formula & space group & system & method & calculated minimum direct energy gap [eV] \\
\hline
NbOCl$_2$Br & C2/m, monoclinic & at 4 GPa & r2SCAN+D3(BJ) & 2.424 \\
KN3 & R-3m & +2.25% shear strain between [1-100] and [11-20] & DD-RSH-CAM & 8.332 \\
Zn$_2$CdSSe$_2$ & Cm, monoclinic & +3% uniaxial strain along [100] & HSE06 & 1.994 \\
K3GeSe3 & C2/m & -2.4% biaxial strain in the (010) plane & HSE06 & 2.924 \\